Calculated properties

reaction Ru(cod)(CO)3* → Ru(cyclo[CCH2CH2CHCHCH2CH2CH])(CO)3* + H* on Ru(0001) precovered with 7.5 O per nm², 1.59 nm² cell, cod: 1,5-cyclooctadiene | RPBE//rev-vdW-DF2 (remark: a ligand is bound by another atom than usual) | barrier height from the adsorbed reactant to the transition state 1.03 eV
reaction Cu(P(CH3)3)(acac)* → Cu(P(CH3)3)* + acac* on Al-terminated θ-CuAl2(001) precovered with 8.2 O per nm², 1.83 nm² cell, acac: acetylacetonate | RPBE//rev-vdW-DF2 (remark: the surface itself rearranges; the layer rearranges into a lower form than its reference; it may split as it lands; the layer has a lower arrangement that the search missed; the saddle has no imaginary mode on a rigid slab; counts from the reactant's rearranged layer; the search may have missed a lower arrangement of the layer; the saddle is mainly another motion than the bond's breaking) | barrier height from the adsorbed reactant to the transition state 0.09 eV